Calculated properties

With PBE, we obtain for delafossite CoPtO2 a mean carrier speed at the Fermi energy of 6.481 10⁵ m/s.
With PBE, we obtain for Mg2GeSiN4 [Pc, no. 7] a V/N of 11 A^3/atom.